First-principles data

With r2SCAN+rVV10, we obtain for the (001) face of As₂Se₂S (C2/m) a surface energy of 0.26 J/m². With r²SCAN, we obtain for Fe₂MoO₆ (Pbcn) a shear modulus of 55 GPa and a Young's modulus of 148 GPa. With r²SCAN, we obtain for CdBe₂O₃ (P6₁) a density of 5.12 g/cm³, an energy above competing phases of 125 meV/atom and a cohesive energy of 5.14 eV/atom. Calculations on La3MoO6 (R-3) with r²SCAN yield an energy of formation of -3.19 eV per atom. With r2SCAN+rVV10, we obtain for AgTaSb2S6 (Pmc21) an energy above competing phases of 43 meV/atom. Calculations on FeNb5O14 (P-1) with r²SCAN yield a shear modulus of 56 GPa and a Young's modulus of 150 GPa. With r2SCAN+rVV10, we obtain for YZr2Te3 (P63/mmc) a density of 7.08 g/cm³, an energy above competing phases of 77 meV/atom, a cohesive energy of 5.16 eV/atom and a states at Fermi level of 0.30 per eV per atom. Calculations on YNi₂C₂ (Pm) with r²SCAN (remark: the magnetic order is undecided) yield a largest atomic moment of 0.91 μB, a magnetisation of 0.12 T, a size of the spin polarisation at Fermi level of 36 % and a lead of parallel spins over the best other order of 0.0 meV per magnetic atom. With r2SCANh, we obtain for MgGa₂Te₄ (I4̄) a calculated band gap of 2.35 eV. Calculations on Ba2CrRuO6 (P-6m2) with r²SCAN yield a density of 6.50 g/cm³, an energy above competing phases of 15 meV/atom and a cohesive energy of 5.48 eV/atom. With r²SCAN, we obtain for Cu2HfO4 (I41/a) a net moment of 0.00 μB per atom. Calculations on NiPd3 (Pm-3m) (double counting: fixed, bands: r2scan, kelvin: 600) with r2SCAN+DMFT at 600 K with a fixed double counting yield a magnetic ions' share of the states at the poorer edge of the gap by DMFT, taken as 0 if there is no gap or a wide band sets it of 0.00 %.